Computed values

Zr6Hf2ON in Fm-3m by DFT-PBEsol => formation energy per atom -1.0 eV/atom
Al3InP4 in P-4m2, point defect Sn_Al (site 1 of 2), 1 in every 12 substituted by PET-OMat-S (machine-learned potential) => substitutional energy 1.4 eV
Co2FeAl in Fm-3m, W substituting for Al, 1 in 8 by DFT (r2SCAN) => substitutional energy 1.5 eV
MoTa5 in C2/m, point defect Sc_Ta (site 3 of 3), 1 in every 20 substituted by SevenNet-0 (machine-learned potential) => substitutional energy 0.7 eV
Ga3La3Ge in Imm2, neutral point defect V_Ge, 35-atom supercell, referenced to the pure elements by hybrid DFT (HSE06) (remark: doubtful: it includes the strain energy of another functional's geometry) => formation enthalpy 2.6 eV
NiRu(11-20) surface in P3m1, 3.9 Å thin film by hybrid DFT (HSE06) => calculated band gap 0.0 eV
Ru4Zr3Sc in R-3m, point defect Nb_Sc, 1 in every 4 substituted by GAM (remark: doubtful: it includes the strain energy of another functional's geometry) => substitutional energy 0.2 eV
monoclinic lanthanum cobalt manganite(010) surface, 8.1 Å thin film by PET-OMat-S (machine-learned potential) => specific surface energy 1.0 J/m²
P2Se in P21/m, Sb substituting for Se, 1 in 8 by BEEF-vdW => substitutional energy 0.7 eV
InNiNb4C2(11-20) surface in P-6m2, 4.7 Å thin film by DFT-PBEsol => workfunction 3.9 eV
CdDy in Pm-3m by rMS-RPBEl (remark: doubtful: it includes the strain energy of another functional's geometry) => formation energy per atom -0.2 eV/atom
YBa2B2O6Cl in P2_1/m, neutral point defect V_Ba (11-fold site), 48-atom supercell, referenced to the pure elements by hybrid DFT (HSE06) (remark: doubtful: it includes the strain energy of another functional's geometry) => formation enthalpy 9.6 eV
Co3NiCu3 in I4mm by EAM (force field) => mean atomic volume 11 Å^3/atom
V2Se3 in P21/m, P substituting for Se (3-fold site), 1 in 18 by DFT (r2SCAN) => length of lattice vector a 6.353 Å, b-axis length 3.353 Å, unit-cell parameter c 8.830 Å, average bond length at the dopant site (3 nearest neighbors) 2.293 Å, atomic volume change ΔΩ/Ω0 -1.186 %
beta-CdUO4, neutral point defect U_Cd, 24-atom supercell, referenced to the pure elements by mBEEF (remark: doubtful: it includes the strain energy of another functional's geometry) => formation enthalpy -5.6 eV
OsLiCl6 in C2/m by DFT (r2SCAN) => highest spin magnetic moment among all atomic sites 1.748 μB
Ga5Al3Co6 in Pm by DFT (r2SCAN) (remark: doubtful) => energy of mixing ΔE_mix (reference states: Co3Ga4 and Co3Al4, both in space group R-3m) -8.278 meV per atom
PbMnTeO6(11-20) surface in P312, 5.1 Å thin film by hybrid DFT (HSE06) (remark: not the ground state) => net magnetization 0.3 Bohr magnetons per atom
Ag2Au2Ti7Zr in I4mm by EAM (force field) (remark: doubtful: it relaxed to a cell whose proportions differ from the given one's by over 8%) => mean atomic volume 18 Å^3/atom
WSnO5 in C2, point defect Al_Sn, 1 in every 4 substituted by WC (remark: doubtful: it includes the strain energy of another functional's geometry) => substitutional energy -1.9 eV
GaZn3La4(11-20) surface in R-3m, 13.1 Å thin film by hybrid DFT (HSE06) => calculated band gap 0.0 eV
CuPt5 in Cmmm, neutral point defect V_Cu, 36-atom supercell by DFT-PBEsol => near-Fermi-level density of states (DOS, window half-width ≈ 0.4 eV) 1.073 states/eV per atom
TaNb4Ti2C7 in R-3m by DFT (r2SCAN) => near-Fermi-level density of states (DOS, window half-width ≈ 0.4 eV) 0.308 states/eV per atom
Sn3S4Se2 in C2/m, 2D slab, 2 layers thick by PBEsol+D3(BJ) => electron affinity (EA) 5.3 eV